First-principles data

r²SCAN with HSE06 band edges gives an interstitial Ar atom in rutile titanium dioxide (remark: the carriers may be the host's own; a lower state may be missing) a lowest thermodynamically stable charge state of 0.00 e.

RPBE//r²SCAN+rVV10 gives the reaction Zn* + WCl6(g) → [1 W in Zn's place, with 4 Cl adsorbed]* + ZnCl2(g) at a top Zn atom (originally bonded to 3 O) on unmodified (10-10) surface of B4-type (wurtzite) ZnO (1.34 nm² cell) (remark: not checked against measurements; a state may be metastable) a reaction energy for the conversion step of -5.02 eV.

DD-r²SCAN predicts that a missing N atom in AlN (aluminum nitride) (net spin 1 μB at charge +2 and 0 μB at charge +1) (remark: such values missed their lab check) has a vertical luminescence energy for conduction-band electron capture, initial defect charge +2 of 3.84 eV, a vertical defect-to-conduction-band transition energy, initial charge +1 of 6.24 eV, an Eem^vert (h⁺ capture, initial q = +1) of 0.40 eV and a vertical hole photoionization energy of the defect in charge state +2 of 2.81 eV.

transition-state theory on r²SCAN+rVV10 predicts that the reaction [C2H5O]* + Ru(tmm)(CO)3 → [C2H5O]Ru(tmm)(CO)2* + CO (Ru(tmm)(CO)3 = tricarbonyl(trimethylenemethane)ruthenium) at a full inhibitor layer of ethanol (bound by EtOH + OH* → C2H5O* + H2O; 5.6 per nm²) on native copper oxide modeled as Cu2O(100) with 5.6 bridging OH nm⁻² (1.43 nm² cell, gas at 10 Pa) (remark: not checked against measurements; from a constrained structure, not a true saddle; the final products' energy is unknown; with estimated vibrations) has a log10 of the net rate per site in s⁻¹ at 150 °C, ignoring competing reactions of -42.2, a log10 of the net rate per site in s⁻¹ at 250 °C, ignoring competing reactions of -34.3 and a log10 of the net rate per site in s⁻¹ at 350 °C, ignoring competing reactions of -28.9.

r²SCAN on r²SCAN+rVV10 geometries predicts that an O atom (in CH4O2S, which has no bond to the surface; bonded to S) of reacted MeSO3H (split into CH4O2S (with no bond to the surface) and O (on Si)) on OH/H-terminated Si(100)-(2×1) (one of each per dimer, all OH on the same side of the dimer row) (coverage 0.85 per nm²) (remark: other products may be lower) has a ground-state partial charge on O from Bader analysis of -1.30 e, a Bader charge on core-ionised O, counting the hole's positive charge of -0.74 e and a ΔN_Bader of the adsorbate (core-hole state minus ground state, overestimates charge transfer) of 0.12.

r²SCAN + dilute-defect thermodynamics with r²SCAN vibrations gives the Ta self-interstitial in Ta2Si (ditantalum silicide) (I4/mcm, #140) (in an open site, not as a dumbbell, lowest such form found) (remark: not checked against measurements) a log10 of the equilibrium defect concentration per lattice site at 400 °C in the stoichiometric crystal of -58.2, a base-10 logarithm of the equilibrium number of defects per lattice site at 400 °C in off-stoichiometric material with 0.2 at.% excess silicon of -63.7 and a base-10 logarithm of the equilibrium number of defects per lattice site at 400 °C in off-stoichiometric material with 0.2 at.% excess tantalum of -50.8.

r²SCAN+rVV10 predicts that monoclinic (P21/c) Hf0.5Zr0.5O2 where Ta occupies 3.12% of the cation sites and N occupies 1.56% of the anion sites (stress-free, one quasi-random Zr16Hf15TaO63N cell) has a mean static dielectric constant at fixed strain of 18.7, a minimum principal value of the static relative permittivity tensor at fixed strain of 15.4, an intermediate principal component of the static permittivity tensor (clamped) of 19.5 and a highest principal static k value at fixed strain of 21.2.

r²SCAN+rVV10//rev-vdW-DF2 gives V4Zn5 (I4/mmm, #139) (remark: not checked against measurements) a Gibbs energy of formation, harmonic approximation, 200 °C of -0.056 eV/atom, a Gibbs energy of formation, harmonic approximation, 300 °C of -0.050 eV/atom and a Gibbs energy of formation, harmonic approximation, 400 °C of -0.044 eV/atom.

HISS predicts that near-interface H interstitial in SiO2/Si(111) (9.0 Å into the Si from interface 2, bonded to 2 Si at charge +1, bonded to 1 Si at charge -1, Fermi level at the VBM of Si, against H2 molecules) (remark: one site in one model; not checked against measurements) has a formation energy, charge state +1 of 0.70 eV, a formation energy, charge state 0 of 1.94 eV and a formation energy, charge state -1 of 2.86 eV.

ωB97M-V//ωB97X-D3(BJ) gives gaseous PdF3⁻ (singlet, anion of: palladium trifluoride) a S–T gap E_triplet − E_singlet (without ZPVE) of 0.30 eV.

HSE06 on r²SCAN geometries predicts that an O atom (bonded to 1 Ga and 3 Zn; to 1 Ga and 2 Zn without the defect; 2.68 Å from the defect) at an O vacancy holding one H (charge -1; as H on metal; the missing O was bonded to 2 Ga and 1 Zn; nearest metals Ga at 1.9 Å, Zn at 1.9 Å, Ga at 2.4 Å, Zn at 3.2 Å and Ga at 3.3 Å) in gallium zinc oxide (amorphous, 1 Ga per 1 Zn) (remark: such values missed their lab check; a learned potential made the glass; metals trap two of the electrons, and in HSE06 such forms are almost never as stable as charge +1) has a ¹⁷O quadrupolar coupling constant C_Q of 2.54 MHz.

ωB97X-D3(BJ) gives the gas-phase insertion reaction of SiCl2 with Ga(CH3)3 giving Ga(SiCl2CH3)(CH3)2 a reaction entropy change ΔS at 298 K and a pressure of 1 bar of -152.1 J/(mol K) and a ZPE contribution to the enthalpy of reaction of 8.7 kJ/mol.